Compound, Case, Theory, Remark, Result
"Si-Si bond rupture of Si(OH)F-Si under attack by water (with help from H3PO4) in aqueous solution, on an edge of a ten-atom cage of silicon with H caps, as on a (100) face (cluster model)", "3 further explicit waters, etchant at 1 mol/L, associative path", r2SCAN-D4/SMD//B3LYP-D4, this method missed its lab check, "G_rel of the reactant complex (RC) at 25 °C, with the infinitely separated reactants set to zero 4.7 kJ/mol; ΔG(INT1, adduct) at 25 °C relative to separated reactants 75.0 kJ/mol; ΔG‡ of TS2 (Si–Si scission, 25 °C) measured from the separated reactants 80.5 kJ/mol; Gibbs free energy change at 25 °C from the separated reactants to the second intermediate, with the bond broken and a new group bonded to the central atom 56.3 kJ/mol; Gibbs free energy change at 25 °C from the isolated reactants to the third transition state (transfer of hydrogen) 56.2 kJ/mol; Gibbs free energy change from the separated reactants to the product complex at 25 °C -64.4 kJ/mol"
the aqueous cleavage of the Si-O bond of Si(OSiH3)F2-OSiH3 (a cluster model of SiO2) by acid hydrolysis with H3O⁺, "6 further explicit waters, etchant at 1 mol/L, associative path", ωB97M-V/C-PCM//B3LYP-D4, "this method missed its lab check; probably too high, as the hydronium must stay beside the bond", "G_rel of the reactant complex (RC) at 25 °C, with the infinitely separated reactants set to zero 39.2 kJ/mol; G(TS1) − G(separated reactants) for Si–O formation at 25 °C 66.6 kJ/mol; ΔG(INT1, adduct) at 25 °C relative to separated reactants 52.4 kJ/mol; G_rel of the 2nd TS (H transfer, 25 °C, reference: reactants at infinite separation) 72.8 kJ/mol; Gibbs energy ΔG of the 2nd intermediate (addition complex) relative to the infinitely separated reactants at 25 °C 69.9 kJ/mol; Gibbs free energy change at 25 °C from the isolated reactants to the third transition state (transfer of hydrogen) 70.1 kJ/mol"
the aqueous cleavage of the B-N bond of B(NH2)2-NHB(NH2)2 (a cluster model of boron nitride) by acid hydrolysis with H3O⁺, "3 further explicit waters, etchant at 1 mol/L, associative path", LC-ωPBE-D3(BJ)/SMD//B3LYP-D4, this method missed its lab check, "G_rel of the reactant complex (RC) at 25 °C, with the infinitely separated reactants set to zero -4.9 kJ/mol; G(TS1) − G(separated reactants) for B–O formation at 25 °C 23.8 kJ/mol; ΔG(INT1, adduct) at 25 °C relative to separated reactants 7.1 kJ/mol; G_rel of the 2nd TS (H transfer, 25 °C, reference: reactants at infinite separation) 7.7 kJ/mol; Gibbs energy ΔG of the 2nd intermediate (addition complex) relative to the infinitely separated reactants at 25 °C -28.4 kJ/mol; Gibbs free energy change at 25 °C from the isolated reactants to the third transition state (transfer of hydrogen) -27.2 kJ/mol"
the aqueous cleavage of the Si-O bond of Si(OSiH3)F2-OSiH3 (a cluster model of SiO2) by H3PO4 with H3O⁺, "3 further explicit waters, etchant at 1 mol/L, its parts already together, associative path", r2SCAN-D4/SMD//B3LYP-D4, this method missed its lab check, "G_rel of the reactant complex (RC) at 25 °C, with the infinitely separated reactants set to zero 32.0 kJ/mol; G(TS1) − G(separated reactants) for Si–O formation at 25 °C 62.7 kJ/mol; Gibbs energy ΔG of the 2nd intermediate (addition complex) relative to the infinitely separated reactants at 25 °C 53.3 kJ/mol; Gibbs free energy change for forming the third intermediate (adduct) from the isolated reactants at 25 °C 66.2 kJ/mol; free energy at 25 °C of the third activated complex (cleavage of the Si-O bond) with the separated reactants taken as zero 70.6 kJ/mol"
H3O⁺-mediated Ge–Si bond hydrolysis in GeH2(OH)–SiH3 (SiGe cluster model) in aqueous solution, "3 further explicit waters, etchant at 1 mol/L, direct path with no adduct", ωB97M-V/SMD//B3LYP-D4, "this method missed its lab check; probably too high, as the hydronium must stay beside the bond", "G_rel of the reactant complex (RC) at 25 °C, with the infinitely separated reactants set to zero 19.3 kJ/mol; ΔG(TS) vs. isolated reactants at 25 °C (Ge–O formation, Ge–Si scission, 4 H transfers) 200.6 kJ/mol; Gibbs free energy change from the separated reactants to the product complex at 25 °C 2.4 kJ/mol"
the aqueous cleavage of the Si-O bond of Si(OH)3-OSO2OH (a cluster model of SiO2 in sulfuric acid) by H2PO4⁻, "3 further explicit waters, etchant at 1 mol/L, associative path", PBE0-D3(BJ)/SMD//B3LYP-D4, this method missed its lab check, "G_rel of the reactant complex (RC) at 25 °C, with the infinitely separated reactants set to zero -71.8 kJ/mol; G(TS1) − G(separated reactants) for Si–O formation at 25 °C -40.0 kJ/mol; relative Gibbs energy of the intermediate adduct (25 °C, separated reactants taken as zero) -59.8 kJ/mol; ΔG_TS2 relative to the free reactants (Si-O breaking, T = 25 °C) -46.1 kJ/mol; Gibbs free energy change from the separated reactants to the product complex at 25 °C -99.7 kJ/mol"
cleavage of the Si–Ge bond by aqueous NH2O⁻ in the SiH(GeH3)2-GeH3 cluster model of SiGe, "3 further explicit waters, etchant at 1 mol/L, associative path", ωB97M-V/SMD//B3LYP-D4, this method missed its lab check, "G_rel of the reactant complex (RC) at 25 °C, with the infinitely separated reactants set to zero 26.5 kJ/mol; ΔG(INT1, adduct) at 25 °C relative to separated reactants 3.5 kJ/mol; Gibbs free energy change at 25 °C from the separated reactants to the second intermediate, with the bond broken and a new group bonded to the central atom 17.4 kJ/mol; Gibbs free energy change at 25 °C from the isolated reactants to the third transition state (transfer of hydrogen) 61.3 kJ/mol; Gibbs free energy change from the separated reactants to the product complex at 25 °C -47.5 kJ/mol"
oxidation of the Ge–Ge bond in the germanium cluster model Ge(OH)F2–GeH3 by HO2⁻ in aqueous solution, "3 further explicit waters, etchant at 1 mol/L, multistep oxidation", ωB97M-V/SMD//B3LYP-D4, this method missed its lab check, "G_rel of the reactant complex (RC) at 25 °C, with the infinitely separated reactants set to zero -7.5 kJ/mol; Gibbs free energy of the first transition state (Ge-O bond formation and Ge-Ge bond cleavage) relative to the separated reactants at 25 °C 26.7 kJ/mol; G_rel of the intermediate (bond cleaved without replacement, T = 25 °C, isolated reactants as zero) -38.9 kJ/mol; Gibbs free energy change from the separated reactants to the product complex at 25 °C -423.7 kJ/mol"